When an ordered monolayer of the silanetriol C2H8O3Si (O-H* + R-Si(OH)3 → O-Si(OH)2R* + H2O, R = ethyl) on low-cristobalite SiO₂(101) with single (non-geminal) silanols at an areal density of 4.9 nm⁻² (packing density 4.9 molecules/nm², 2 per supercell) is calculated with BEEF-vdW on rev-vdW-DF2 geometries (remark: not checked against measurements; the silanes aren't cross-linked), the reaction energy per molecule relative to the uncoated surface and gas-phase molecules (negative = favorable) is -0.56 eV.
We ran r2SCAN on Ti-alloyed polar Pca2₁ ZrO₂ with Ti on 6.25% of cation sites (biaxially strained (-2%) (001) film, single Zr₃₀Ti₂O₆₄ SQS, coherent polarization reversal through the tetragonal structure) (remark: the same calculation in r2SCAN+rVV10 missed its lab check; real films switch at far lower fields) and found that its ideal coercive field from the steepest point of the switching energy profile, forward is 9.1 MV/cm and its backward intrinsic coercive field (maximum-slope estimate from the switching path) is 10.9 MV/cm.